DFT results

Q: What does r²SCAN on r²SCAN+rVV10 geometries give for W-site-doped 2H-WSe$_2$ (P63/mmc) with an atomic ratio Nb/(W + Nb) of 3.12% (5.0×10²⁰ cm⁻³) (bulk layered crystal, periodic array of neutral dopants, at the undoped r2SCAN+rVV10 lattice, no spin-orbit coupling) (remark: not checked against measurements; the sampled k-points may miss some valleys)?
A: The Fermi level below the valence band edge (undoped host with as many holes in jellium) is 0.257 eV.

Task: estimate the LAK on r²SCAN geometries result for Si$_3$Ge:Ga (P-4m2, [Ga] = 7.5×10²⁰ cm⁻³, 6.25% of Ge sites) (ordered alloy, periodic array of neutral dopants, at the undoped r2SCAN lattice, no spin-orbit coupling) (remark: not checked against measurements).
Answer: Fermi level below the valence band edge (undoped host with as many holes in rigid bands) 0.279 eV and density of states at the Fermi level (undoped host with as many holes in rigid bands) 4.5e+21 per eV per cm³

Task: estimate the HSE06 on r²SCAN geometries result for SiGe:Ga (F-43m, [Ga] = 1.5×10²¹ cm⁻³, 6.25% of the Ge sublattice) (ordered alloy, periodic array of neutral dopants, at the undoped r2SCAN lattice, no spin-orbit coupling) (remark: not checked against measurements).
Answer: Fermi level below the valence band edge (undoped host with as many holes in jellium) 0.450 eV

Task: estimate the r2SCAN result for Si$_3$Ge:In (P-4m2, [In] = 2.5×10²⁰ cm⁻³, 2.08% of Ge sites) (ordered alloy, periodic array of neutral dopants, at the undoped r2SCAN lattice, no spin-orbit coupling) (remark: not checked against measurements).
Answer: Fermi level below the valence band edge (undoped host with as many holes in jellium) 0.147 eV

Q: What does LAK on r²SCAN geometries give for GaN (P63mc) with Be on 6.25% of the Ga sites (2.7×10²¹ cm⁻³) (periodic array of neutral dopants, at the undoped r2SCAN lattice, no spin-orbit coupling) (remark: not checked against measurements)?
A: The Fermi level below the valence band edge (undoped host with as many holes in rigid bands) is 0.266 eV and the density of states at the Fermi level (undoped host with as many holes in rigid bands) is 1.6e+22 per eV per cm³.

Q: What does r2SCAN give for Ga-substituted 4H-SiC (P63mc, 2.08% of Si atoms replaced, dopant density 1.0×10²¹ cm⁻³) (periodic array of neutral dopants, site beside 4 C (hexagonal), at the undoped r2SCAN lattice, site symmetry 3m, no spin-orbit coupling) (remark: not checked against measurements; another form is close in energy, and other methods may prefer it)?
A: The Fermi level below the valence band edge (undoped host with as many holes in jellium) is 0.162 eV.

Task: estimate the r2SCAN result for GaAs (F-43m) with Si on 3.12% of the As sites (6.9×10²⁰ cm⁻³) (periodic array of neutral dopants, at the undoped r2SCAN lattice, no spin-orbit coupling) (remark: not checked against measurements).
Answer: Fermi level below the valence band edge (undoped host with as many holes in rigid bands) 0.225 eV and density of states at the Fermi level (undoped host with as many holes in rigid bands) 4.7e+21 per eV per cm³

Task: estimate the LAK on r²SCAN geometries result for SiGe:In (F-43m, [In] = 1.5×10²¹ cm⁻³, 6.25% of the Ge sublattice) (ordered alloy, periodic array of neutral dopants, at the undoped r2SCAN lattice, no spin-orbit coupling) (remark: not checked against measurements).
Answer: Fermi level below the valence band edge 0.388 eV and Fermi level below the conduction band edge 1.339 eV

Q: What does r2SCAN give for SiGe (F-43m) with Tl replacing 3.12% of the Si atoms (7.3×10²⁰ cm⁻³) (ordered alloy, periodic array of neutral dopants, at the undoped r2SCAN lattice, no spin-orbit coupling) (remark: not checked against measurements)?
A: The Fermi level below the valence band edge is 0.265 eV and the Fermi level below the conduction band edge is 0.884 eV.

Q: What does TASK on r²SCAN geometries give for Si3Ge (P-4m2) with Al on 2.08% of the Ge sites (2.5×10²⁰ cm⁻³) (ordered alloy, periodic array of neutral dopants, at the undoped r2SCAN lattice, no spin-orbit coupling) (remark: not checked against measurements)?
A: The Fermi level below the valence band edge (undoped host with as many holes in rigid bands) is 0.164 eV and the density of states at the Fermi level (undoped host with as many holes in rigid bands) is 2.6e+21 per eV per cm³.

Q: What does LAK on r²SCAN geometries give for Si (Fd-3m) with Ga on 3.12% of the Si sites (1.5×10²¹ cm⁻³) (periodic array of neutral dopants, at the undoped r2SCAN lattice, no spin-orbit coupling) (remark: not checked against measurements)?
A: The Fermi level below the valence band edge is 0.356 eV and the Fermi level below the conduction band edge is 1.382 eV.

Q: What does r2SCAN give for InAs (F-43m) with Be replacing 3.7% of the In atoms (6.6×10²⁰ cm⁻³) (periodic array of neutral dopants, at the undoped r2SCAN+rVV10 lattice, no spin-orbit coupling) (remark: not checked against measurements)?
A: The Fermi level below the valence band edge is 0.191 eV and the Fermi level below the conduction band edge is 0.368 eV.

Q: What does r²SCAN on r²SCAN+rVV10 geometries give for Nb-doped 2H-MoS$_2$ (P63/mmc, 12.5% of Mo sites substituted, 2.3×10²¹ cm⁻³) (bulk layered crystal, periodic array of neutral dopants, at the undoped r2SCAN+rVV10 lattice, no spin-orbit coupling) (remark: not checked against measurements)?
A: The Fermi level below the valence band edge (undoped host with as many holes in jellium) is 0.700 eV.

Q: What does TASK on r²SCAN geometries give for InAs:C (F-43m, [C] = 1.1×10²¹ cm⁻³, 6.25% of the As sublattice) (periodic array of neutral dopants, at the undoped r2SCAN+rVV10 lattice, no spin-orbit coupling) (remark: not checked against measurements)?
A: The Fermi level below the valence band edge is 0.275 eV and the Fermi level below the conduction band edge is 0.756 eV.

Task: estimate the HSE06 on r²SCAN geometries result for Si$_3$Ge (P-4m2) at a substitutional B doping level of 1.5×10²¹/cm³ (4.17% of Si positions) (ordered alloy, periodic array of neutral dopants, site beside 4 Si, at the undoped r2SCAN lattice, site symmetry -42m, no spin-orbit coupling) (remark: not checked against measurements; another form is close in energy, and other methods may prefer it).
Answer: Fermi level below the valence band edge (undoped host with as many holes in rigid bands) 0.423 eV and density of states at the Fermi level (undoped host with as many holes in rigid bands) 5.9e+21 per eV per cm³

Task: estimate the LAK on r²SCAN geometries result for GaAs (F-43m) with Ge replacing 3.7% of the As atoms (8.1×10²⁰ cm⁻³) (periodic array of neutral dopants, at the undoped r2SCAN lattice, no spin-orbit coupling) (remark: not checked against measurements).
Answer: Fermi level below the valence band edge 0.244 eV and Fermi level below the conduction band edge 1.551 eV